Computed values

BN in F-43m, C on N's site next to a vacancy of N, charge +1, spin 1/2, about Cs symmetry, nucleus: B with 4 N at 1.55 to 1.60 Å, 2.41 Å from the atom with the most spin by r2SCAN on HSE06 geometries -> quadrupole coupling eQVzz/h of ¹¹B 0.67 MHz, net spin on the atom (in its Voronoi cell) 0.007 electrons